{"formula": "gas-phase EI fragmentation pathway TaO(OH)₃ + e⁻ → Ta(OH)₃ + O⁺ + 2e⁻", "xc": "PBE0-D3(BJ)//ωB97X-D3(BJ)", "remark": "not checked against measurements", "thermodynamic threshold (T = 0 K) [eV]": 21.85}
{"formula": "cubic diamond (C)", "case": "interstitial N atom (Nᵢ), charge 0, spin 1/2, about C2v symmetry, nucleus: N with 3 C at 1.27 to 1.38 Å, part of the defect, 1.27 Å from the atom with the most spin", "xc": "PBEsol on HSE06 geometries", "isotropic part of the nitrogen-14 hyperfine tensor [MHz]": -7.85, "b(¹⁴N) in A∥ = a + 2b [MHz]": 0.76, "¹⁴N quadrupole coupling constant e²qQ/h [MHz]": -6.80, "Voronoi atomic spin population ρ [electrons]": 0.013}